{"compound": "BiAgO2", "space_group": "P4mm", "method": "PBEsol", "volume [Å³/atom]": 15}
{"compound": "PtNi3Al4", "space_group": "P4/mmm", "system": "+1.6% biaxial strain in the (001) plane", "method": "LDA", "volume [Å³/atom]": 12}
{"compound": "TiSiO4", "space_group": "Cmmm", "system": "+0.8% biaxial strain in the (001) plane", "method": "GW (G0W0 from LDA)", "computed smallest direct gap [eV]": 2.782}
{"compound": "Pb7S6Se", "space_group": "C2/m", "system": "+2% uniaxial strain along [001], other dimensions held", "method": "mBJ", "remark": "doubtful", "mean electron effective mass [m_e]": 0.22}